Simulation summary

According to PBEsol on rescaled r2SCAN geometries, C diffusing interstitially in TiSi₂ (Cmcm) (remark: not checked against measurements) has a classical migration barrier in the [001] direction (no zero-point correction) of 1.75 eV and a migration energy E_m along [001] including r2SCAN ZPE of 1.71 eV.
At the r2SCAN level, H migration by the interstitial mechanism in Ti5Si3 (P63/mcm) (remark: not checked against measurements) shows a classical migration barrier in the [001] direction (no zero-point correction) of 0.40 eV and an E_m along [001] (with ZPE) of 0.45 eV.